First-principles data

[PET-OMat-S (machine-learned potential)] LiFeAs [P4/nmm, #129], neutral V_As defect, 24-atom cell, from the pure elements: formation energy = 2.62 eV
[DFT (LDA)] HfZrS4 [P2/m, #10], 2D form, 2 layers: calculated bandgap energy = 0.88 eV
[rSCAN] ScV2N2Br [P-6m2], neutral Br interstitial, 24-atom cell: density of states N(E) averaged over approximately E_F ± 0.4 eV = 0.554 states/eV per atom, near-E_F spin polarization = 30.62 %, total spin moment m_s of the cell = 9.33 Bohr magnetons, maximum local spin moment = 1.508 Bohr magnetons
[DFT (r2SCAN)] Ga4Al2N5P [P3m1, #156], neutral V_Al defect (next to 1 N), 36-atom cell: density of states N(E) averaged over approximately E_F ± 0.4 eV = 0.051 states/eV per atom